Calculated properties

| crystal | space group | case | method | remark | a_iso(¹⁷O) [MHz] | ¹⁷O anisotropic hfi parameter (A∥ − a)/2 [MHz] | e²qQ/h for ¹⁷O [MHz] | quadrupolar asymmetry parameter ηQ | site spin magnetisation (Voronoi-cell integration) [electrons] | s-projected spin magnetization within the atom's PAW sphere [electrons] |
|---|---|---|---|---|---|---|---|---|---|---|
| α-Al2O3 | R-3c | complex formed by a Zn dopant on an Al site and a Zn dopant on an Al site, charge +1, spin 3/2, about C1 symmetry, nucleus: O with 3 Al at 1.88 to 2.01 Å and 1 Zn at 2.08 Å, 2.78 Å from the atom with the most spin | DFT-HSE06 | the ground state is unsure | -11.9 | -18.1 | -5.61 | 0.42 | 0.327 | 0.007 |
| baddeleyite (ZrO2) | - | complex formed by a Si dopant on a Zr site and a Ta dopant on a Zr site, charge 0, spin 1/2, about C1 symmetry, nucleus: O with 3 Zr at 2.07 to 2.17 Å, 2.8 Å from the atom with the most spin | DFT-HSE06 | this charge is never the stable one | -26.9 | -2.70 | -0.85 | 0.06 | 0.034 | 0.003 |